{"compound": "MgPd5P", "space_group": "P4/mmm, #123", "method": "PET-OMat-S (machine-learned potential)", "formation energy [eV per atom]": -0.60}
{"compound": "Fe3Ga", "space_group": "Immm, #71", "system": "[010] axis strained uniaxially by +2%", "method": "PBEsol+DMFT", "maximum dynamically screened moment of a d shell in the paramagnetic state [Bohr magnetons]": 1.825, "max. instantaneous d moment [Bohr magnetons]": 2.360}